First-principles data

dielectric-dependent r2SCAN hybrid on r2SCAN geometries run on carbon (C) (Fd-3m, cubic), Lomer dislocation, Burgers vector 1/2⟨110⟩, line along ⟨110⟩, glide plane (001), core structure: 5/7 ring, dipole array with cores 12 Å apart (remark: the same calculation in HSE06 missed its lab check; the crystal between the cell's cores is strongly sheared) finished: energy of the highest occupied state above the bulk valence band maximum, for a bulk band gap of 5.59 eV = 0.03 eV, lowest unoccupied state above the bulk valence band maximum, for a bulk band gap of 5.59 eV = 4.74 eV
dielectric-dependent r2SCAN hybrid on r2SCAN geometries run on gallium arsenide (GaAs) (F-43m, cubic), perfect dislocation of pure screw character, Burgers vector 1/2⟨110⟩, line along ⟨110⟩, core structure: shuffle set, in the middle of a six-membered ring, dipole array with cores 20 Å apart (remark: the same calculation in HSE06 missed its lab check) finished: energy of the highest occupied state above the bulk valence band maximum, for a bulk band gap of 1.37 eV = 0.18 eV, lowest unoccupied state above the bulk valence band maximum, for a bulk band gap of 1.37 eV = 1.07 eV
HSE06 on r2SCAN geometries run on zinc telluride (ZnTe) (F-43m, cubic), perfect dislocation of pure screw character, b = 1/2⟨110⟩, ξ ∥ ⟨110⟩, most favourable core geometry identified, periodic array of dipoles with cores spaced 21 Å (remark: this method missed its lab check) finished: energy of the highest occupied state above the bulk valence band maximum, for a bulk band gap of 2.24 eV = 0.13 eV, lowest unoccupied state above the bulk valence band maximum, for a bulk band gap of 2.24 eV = 2.12 eV
dielectric-dependent r2SCAN hybrid on r2SCAN geometries run on gallium phosphide (GaP) (F-43m, cubic), perfect dislocation of pure screw character, Burgers vector 1/2⟨110⟩, line along ⟨110⟩, core structure: glide set, reconstructed with a double period, dipole array with cores 19 Å apart (remark: the same calculation in HSE06 missed its lab check) finished: energy of the highest occupied state above the bulk valence band maximum, for a bulk band gap of 2.35 eV = 0.17 eV, lowest unoccupied state above the bulk valence band maximum, for a bulk band gap of 2.35 eV = 1.91 eV
HSE06 on r2SCAN geometries run on indium phosphide (InP) (F-43m, cubic), extrinsic Frank partial, (111) stacking fault bounded by 1/3⟨111⟩ partials running along ⟨110⟩, minimum-energy core found, arrayed dipoles with a core-to-core spacing of 21 Å (remark: this method missed its lab check; the cell has little or no gap, so it may not be converged) finished: energy of the highest occupied state above the bulk valence band maximum, taken over both cores, for a bulk band gap of 1.36 eV = 0.94 eV, E_LUMO − E_VBM(bulk), lowest over both cores (bulk Eg = 1.36 eV) = 1.17 eV
dielectric-dependent r2SCAN hybrid on r2SCAN geometries run on boron arsenide (BAs) (F-43m, cubic), perfect dislocation of pure screw character, Burgers vector 1/2⟨110⟩, line along ⟨110⟩, core structure: shuffle set, in the middle of a six-membered ring, dipole array with cores 17 Å apart (remark: the same calculation in HSE06 missed its lab check) finished: energy of the highest occupied state above the bulk valence band maximum, for a bulk band gap of 1.9 eV = 0.16 eV, lowest unoccupied state above the bulk valence band maximum, for a bulk band gap of 1.9 eV = 1.32 eV
r2SCAN run on Ge (Fd-3m), Lomer edge dislocation, Burgers vector 1/2⟨110⟩, line along ⟨110⟩, glide plane (001), core structure: 5/7 ring, dipole array with cores 20 Å apart (remark: the same calculation in HSE06 missed its lab check; the cell has little or no gap, so it may not be converged; the crystal between the cell's cores is strongly sheared; bands overlap or are partly filled) finished: energy of the highest occupied state above the bulk valence band maximum, for a bulk band gap of 0.34 eV = 0.09 eV, lowest unoccupied state above the bulk valence band maximum, for a bulk band gap of 0.34 eV = 0.07 eV
r2SCAN run on boron phosphide (BP) (F-43m, cubic), 90-degree Shockley partial, Burgers vector 1/6⟨112⟩, line along ⟨110⟩, glide plane (111), core structure: glide set, with the single-period reconstruction, dipole array with cores 16 Å apart (remark: the same calculation in HSE06 missed its lab check; the cell has little or no gap, so it may not be converged) finished: energy of the highest occupied state above the bulk valence band maximum, taken over both cores, for a bulk band gap of 1.42 eV = 0.05 eV, E_LUMO − E_VBM(bulk), lowest over both cores (bulk Eg = 1.42 eV) = 0.10 eV
dielectric-dependent r2SCAN hybrid on r2SCAN geometries run on zinc selenide (ZnSe) (F-43m, cubic), intrinsic Frank partial, (111) stacking fault bounded by 1/3⟨111⟩ partials running along ⟨110⟩, minimum-energy core found, arrayed dipoles with a core-to-core spacing of 17 Å (remark: the same calculation in HSE06 missed its lab check) finished: energy of the highest occupied state above the bulk valence band maximum, taken over both cores, for a bulk band gap of 2.83 eV = 0.91 eV, E_LUMO − E_VBM(bulk), lowest over both cores (bulk Eg = 2.83 eV) = 2.55 eV
r2SCAN run on aluminum phosphide (AlP) (F-43m, cubic), full 60° dislocation, Burgers vector 1/2⟨110⟩, line along ⟨110⟩, glide plane (111), core structure: shuffle set, with a fivefold column, dipole array with cores 18 Å apart (remark: the same calculation in HSE06 missed its lab check) finished: energy of the highest occupied state above the bulk valence band maximum, taken over both cores, for a bulk band gap of 1.92 eV = 0.86 eV, E_LUMO − E_VBM(bulk), lowest over both cores (bulk Eg = 1.92 eV) = 1.00 eV
HSE06 on r2SCAN geometries run on indium arsenide (InAs) (F-43m, cubic), perfect dislocation of pure screw character, Burgers vector 1/2⟨110⟩, line along ⟨110⟩, core structure: glide set, reconstructed with a double period, dipole array with cores 21 Å apart (remark: this method missed its lab check) finished: energy of the highest occupied state above the bulk valence band maximum, for a bulk band gap of 0.36 eV = 0.09 eV, lowest unoccupied state above the bulk valence band maximum, for a bulk band gap of 0.36 eV = 0.36 eV
r2SCAN run on indium nitride (InN) (P63mc, hexagonal), perfect a-type screw dislocation in the basal plane, Burgers vector 1/3⟨11-20⟩, line along ⟨11-20⟩, core structure: shuffle set, in the middle of a six-membered ring, dipole array with cores 17 Å apart (remark: the same calculation in HSE06 missed its lab check; the cell has little or no gap, so it may not be converged; bands overlap or are partly filled) finished: energy of the highest occupied state above the bulk valence band maximum, for a bulk band gap of 0.08 eV = 0.11 eV, lowest unoccupied state above the bulk valence band maximum, for a bulk band gap of 0.08 eV = 0.09 eV
dielectric-dependent r2SCAN hybrid on r2SCAN geometries run on gallium nitride (GaN) (P63mc, hexagonal), 90° Shockley partial on (0001), dislocation with 1/3⟨1-100⟩ Burgers vector on the (0001) slip plane, line parallel to ⟨11-20⟩, core configuration of lowest energy found, periodic dipoles with 15 Å between cores (remark: the same calculation in HSE06 missed its lab check) finished: energy of the highest occupied state above the bulk valence band maximum, taken over both cores, for a bulk band gap of 3.7 eV = 0.82 eV, E_LUMO − E_VBM(bulk), lowest over both cores (bulk Eg = 3.7 eV) = 3.26 eV
dielectric-dependent r2SCAN hybrid on r2SCAN geometries run on boron nitride (BN) (F-43m, cubic), 30-degree Shockley partial, 1/6⟨112⟩(111) slip system, line along ⟨110⟩, most stable core structure found, dipole array with a core–core distance of 12 Å (remark: the same calculation in HSE06 missed its lab check; the cell has little or no gap, so it may not be converged; an electronic state is unsure; bands overlap or are partly filled) finished: energy of the highest occupied state above the bulk valence band maximum, taken over both cores, for a bulk band gap of 6.68 eV = 2.24 eV, E_LUMO − E_VBM(bulk), lowest over both cores (bulk Eg = 6.68 eV) = 2.57 eV
HSE06 on r2SCAN geometries run on Si (Fd-3m), perfect screw dislocation, Burgers vector 1/2⟨110⟩, line along ⟨110⟩, core structure: glide set, reconstructed with a double period, dipole array with cores 19 Å apart (remark: this method missed its lab check) finished: energy of the highest occupied state above the bulk valence band maximum, for a bulk band gap of 1.15 eV = 0.22 eV, lowest unoccupied state above the bulk valence band maximum, for a bulk band gap of 1.15 eV = 0.94 eV
dielectric-dependent r2SCAN hybrid on r2SCAN geometries run on ZnO (P63mc), perfect basal screw dislocation, Burgers vector 1/3⟨11-20⟩, line along ⟨11-20⟩, core structure: shuffle set, in the middle of a six-membered ring, dipole array with cores 16 Å apart (remark: the same calculation in HSE06 missed its lab check) finished: energy of the highest occupied state above the bulk valence band maximum, for a bulk band gap of 3.36 eV = 0.02 eV, lowest unoccupied state above the bulk valence band maximum, for a bulk band gap of 3.36 eV = 3.28 eV
HSE06 on r2SCAN geometries run on aluminum antimonide (AlSb) (F-43m, cubic), 30-degree Shockley partial, Burgers vector 1/6⟨112⟩, line along ⟨110⟩, glide plane (111), core structure: glide set, with its core atoms paired along the line, dipole array with cores 21 Å apart (remark: this method missed its lab check) finished: energy of the highest occupied state above the bulk valence band maximum, taken over both cores, for a bulk band gap of 1.79 eV = 0.14 eV, E_LUMO − E_VBM(bulk), lowest over both cores (bulk Eg = 1.79 eV) = 1.35 eV
dielectric-dependent r2SCAN hybrid on r2SCAN geometries run on gallium antimonide (GaSb) (F-43m, cubic), full 60° dislocation, Burgers vector 1/2⟨110⟩, line along ⟨110⟩, glide plane (111), core structure: glide set, with a 5/7 ring and a single period, dipole array with cores 21 Å apart (remark: the same calculation in HSE06 missed its lab check) finished: energy of the highest occupied state above the bulk valence band maximum, taken over both cores, for a bulk band gap of 0.7 eV = 0.13 eV, E_LUMO − E_VBM(bulk), lowest over both cores (bulk Eg = 0.7 eV) = 0.48 eV
dielectric-dependent r2SCAN hybrid on r2SCAN geometries run on silicon carbide (SiC) (F-43m, cubic), intrinsic Frank partial, (111) stacking fault bounded by 1/3⟨111⟩ partials running along ⟨110⟩, minimum-energy core found, arrayed dipoles with a core-to-core spacing of 13 Å (remark: the same calculation in HSE06 missed its lab check; the cell has little or no gap, so it may not be converged) finished: energy of the highest occupied state above the bulk valence band maximum, taken over both cores, for a bulk band gap of 2.6 eV = 1.93 eV, E_LUMO − E_VBM(bulk), lowest over both cores (bulk Eg = 2.6 eV) = 2.65 eV
HSE06 on r2SCAN geometries run on cadmium telluride (CdTe) (F-43m, cubic), Lomer dislocation, 1/2⟨110⟩(001) slip system, line along ⟨110⟩, most stable core structure found, dipole array with a core–core distance of 23 Å (remark: this method missed its lab check; the cell has little or no gap, so it may not be converged; the crystal between the cell's cores is strongly sheared) finished: energy of the highest occupied state above the bulk valence band maximum, taken over both cores, for a bulk band gap of 1.52 eV = 0.89 eV, E_LUMO − E_VBM(bulk), lowest over both cores (bulk Eg = 1.52 eV) = 1.26 eV
HSE06 on r2SCAN geometries run on AlN (P63mc), threading screw (c-type) dislocation, Burgers vector [0001], line along [0001], lowest core structure found, dipole array with cores 19 Å apart (remark: this method missed its lab check) finished: energy of the highest occupied state above the bulk valence band maximum, for a bulk band gap of 5.59 eV = 0.96 eV, lowest unoccupied state above the bulk valence band maximum, for a bulk band gap of 5.59 eV = 4.46 eV
r2SCAN run on aluminum arsenide (AlAs) (F-43m, cubic), perfect dislocation of pure screw character, Burgers vector 1/2⟨110⟩, line along ⟨110⟩, core structure: shuffle set, in the middle of a six-membered ring, dipole array with cores 20 Å apart (remark: the same calculation in HSE06 missed its lab check) finished: energy of the highest occupied state above the bulk valence band maximum, for a bulk band gap of 1.81 eV = 0.25 eV, lowest unoccupied state above the bulk valence band maximum, for a bulk band gap of 1.81 eV = 1.66 eV